crystal & functional & shortest distance to an W atom at the most stable adsorption site [angstrom] & vertical distance above the outermost atom of the clean surface, at the minimum-energy site [angstrom] & Bader partial charge at the energetically preferred site [e] & adatom local spin magnetic moment, magnitude, by Hirshfeld analysis at the energetically most favourable site [Bohr magnetons] \\
\hline
single Zn adatom on the W(211) surface & PBEsol & 2.58 & 1.25 & -0.08 & 0.00 \\